orthorhombic CsAuO (space group Cmcm) was studied in DFT (r2SCAN), where its net magnetic moment μ equals 0.00 Bohr magnetons per atom.
orthorhombic Cs₂Pt₄Cd₃ (space group Ibam) was studied in DFT (r2SCAN), where its net magnetic moment μ equals 0.00 Bohr magnetons per atom.
Within hybrid DFT (HSE06), orthorhombic CaMg₃Te₄ (space group Pmn2₁) is found to have a net magnetic moment μ of 0.00 Bohr magnetons per atom.
Within DFT (PBE), tetragonal Dy₂MgGe₂ (space group P4/mbm) (remark: 4f moments left out) is found to have a net magnetic moment μ of 0.00 Bohr magnetons per atom.
rhombohedral Re₂Os₅B₄ (space group R3̄m) was studied in DFT (r2SCAN), where its net magnetic moment μ equals 0.00 Bohr magnetons per atom.
Within DFT (PBEsol), cubic Li₄Mg₃HgAs₄ (space group P4̄3m) is found to have a net magnetic moment μ of 0.00 Bohr magnetons per atom.
Within r2SCANh, orthorhombic Rb₂AgTaS₄ (space group Fddd) is found to have a net magnetic moment μ of 0.00 Bohr magnetons per atom.
Within DFT (r2SCAN), tetragonal Rb₉K₂₈Cl₃₇ (space group P4̄m2) is found to have a net magnetic moment μ of 0.00 Bohr magnetons per atom.